| compound | symmetry | case | experiment | method | result |
|---|---|---|---|---|---|
| Ti$_{2}$Sn$_{3}$O$_{10}$ | Cmm2 | - | - | DFT-r2SCAN | E$_{form}$ -2.42 eV per atom |
| sinhalite (MgAlO(BO$_{3}$)) | - | - | size of the birefringence = 0.038 (sinhalite, single crystal, at 589 nm, natural gem), refractive index = 1.68 (sinhalite, at 589 nm, mean index) | r²SCAN, of the electrons alone, at long wavelengths | refractive index anisotropy (Δn) 0.051; refractive index (RI) 1.692 |
| dysprosium oxide | P$\bar{3}$m1 | - | Dy2O3 (Ia-3): formation enthalpy = -1871 kJ/mol | r²SCAN+rVV10 | E$_{form}$ -3.94 eV per atom |
| ScZr7 | Immm | - | - | DFT-r2SCAN | ρ$_{ph}$(300 K) along the best-conducting direction (r2SCAN, SOC-corrected where applicable) 54.58 micro-ohm cm |
| In$_{2}$AlN$_{3}$ | Cmc2$_{1}$ | - | - | r²SCAN+rVV10 | maximum directional lattice thermal conductivity at room temperature from the Boltzmann transport equation with r2SCAN 53.54 W/m-K |
| thortveitite-type calcium pyroarsenate | - | - | - | HSE06, of the electrons alone, at long wavelengths | refractive index anisotropy (Δn) 0.035; refractive index (RI) 1.658 |
| Sc$_{2}$Cu$_{5}$Al$_{5}$ | Pmmm | - | - | DFT-r2SCAN | ρ 4.96 g/cm3; formation energy with respect to competing phases 24 meV per atom; atomization energy per atom 4.19 eV per atom; Fermi-level density of states 0.31 per eV per atom |
| Mn3Co4Ge | R-3m | (10-11) surface | - | DFT-r2SCAN | WF 4.29 eV |
| O3-NaScO$_{2}$ | R$\bar{3}$m | - | - | DFT-HSE06 | calculated electronic band gap 5.87 eV |
| Rb$_{2}$InGe$_{4}$As$_{7}$ | Cm | temperature: 300 | - | DFT-HSE06 | κ$_{L}$,c (300 K, BTE, HSE06) 0.76 W/m-K |
| Sc2GeTe4 | C2/m | temperature: 300 | - | DFT-PBEsol | phonon thermal conductivity κ$_{ph}$ in the best heat-conducting direction at room temperature (Boltzmann transport, PBEsol functional) 2.08 W/m-K; directionally averaged isotopically pure lattice thermal conductivity κ$_{lat}$ at room temperature from the Boltzmann transport equation with the PBEsol functional 1.64 W/m-K; proportion of heat-carrying phonon scattering caused by 4-phonon interactions at room temperature (Peierls-Boltzmann equation, DFT-PBEsol) 9.0 %; Λ$_{50}$ (PBEsol phonon BTE, 300 K) 12.5 nm; lattice thermal conductivity along the a axis at room temperature from the Boltzmann transport equation with the PBEsol functional 1.43 W/m-K; BTE-calculated LTC parallel to the b axis at room temperature using the PBEsol functional 2.08 W/m-K |
| ScS2 | C2/m | - | - | DFT-r2SCAN | ρ 2.83 g/cm3; formation energy with respect to competing phases 74 meV per atom; atomization energy per atom 5.05 eV per atom |